{"formula": "Re at a Σ = 19 (116)[1-10] symmetric tilt GB in body-centred cubic Mo", "case": "one solute atom per 0.61 nm²", "xc": "RPBE", "remark": "only its sign in r2SCAN was checked against measurements", "Rice-Wang change in work of separation per solute atom, solute at its most stable site on either fracture surface (negative if embrittling) [eV]": 0.33}
{"formula": "amorphous Al2O3 with 7.2 OH groups/nm²", "case": "Cl atom (bonded to Si; accepting 2 H bonds from O) of intact adsorbed SiH2Cl2, coverage 0.90 per nm²", "xc": "r2SCAN ΔSCF on r2SCAN+rVV10 geometries", "remark": "not checked against measurements; one small patch, and a learned potential made the glass; the surface is metastable, as it has a lower form; a bond of the surface opens", "Cl 2p3/2 CLS vs. Si-bonded Cl in gas-phase SiH2Cl2 [eV]": -2.91, "Cl 2p3/2 CLS in the initial-state approximation, relative to Cl bonded to Si in isolated SiH2Cl2 molecules [eV]": -1.59, "Cl 2p3/2 final-state shift (screening part only) vs. Si-bonded Cl in SiH2Cl2(g) [eV]": -1.32}
{"formula": "the gas-phase ion-pair formation e⁻ + LuMe2 → LuMe⁺ + CH3⁻ + e⁻", "xc": "B2GP-PLYP-D3(BJ)//ωB97X-D3(BJ)", "remark": "not checked against measurements", "thermochemical threshold at 0 K [eV]": 8.48}
{"formula": "carbon (C)", "sg": "Fd-3m", "case": "Si replacing C at the coherent twin interface with (111) twin plane, charge 0", "xc": "r2SCAN meta-GGA", "Bader charge of Si at the site nearest the fault plane [e]": 3.06, "distance between silicon and its closest atom, for Si on the site nearest the fault plane [Å]": 1.725, "QTAIM charge of Si at a site remote from the fault [e]": 3.07, "nearest-neighbor distance of Si far from the fault [Å]": 1.723, "V_rel (far from the fault) [Å3]": 9.0}